DFT results

Within r²SCAN, SrMg4Rh2 (P42/mnm) is found to have a L* (CIELAB colour) of 83, a redness (a*) of 0.00, a CIELAB b* of 4 and a C* of 4. tetragonal Ca₂PdPt₄Si₃ (P-4m2, no. 115) was studied in r²SCAN, where its L* (CIELAB colour) equals 79, its redness (a*) equals 2, its CIELAB b* equals 8 and its C* equals 9. Within r2SCAN+rVV10, orthorhombic TaNiS₅ (Cmcm, no. 63) is found to have a L* (CIELAB colour) of 74, a redness (a*) of -5, a CIELAB b* of 9 and a C* of 10. Within r²SCAN, Cu3Au-type VPt₃ is found to have a L* (CIELAB colour) of 83, a redness (a*) of -2, a CIELAB b* of -6 and a C* of 6.